zircon-type lutetium orthovanadate; r2SCAN+rVV10; formation energy -3.3 eV/atom
BiBaK in P-62m, no. 189; r2SCAN+rVV10; formation energy -0.9 eV/atom
CdIn2Se4 in I-42m; r2SCAN+rVV10; formation energy -0.7 eV/atom
K2AlSi in P4/nmm; r2SCAN meta-GGA; formation energy -0.1 eV/atom